DFT results

r2SCAN+rVV10 run on amorphous HfO2 with 6.7 F per nm², surface Hf atom (bonded to 7 O, and to Cl of the adsorbate; 3.8 Å below the adsorbate-free surface's top heavy atom) beside intact adsorbed BCl3, coverage 0.84 per nm² (remark: one small patch, and a learned potential made the glass; the surface is metastable, as it has a lower form) finished: shortest Hf-O bond distance = 2.05 Å, length of the longest hafnium–oxygen bond = 2.29 Å, length of the Hf-Cl bond to the adsorbed species = 3.00 Å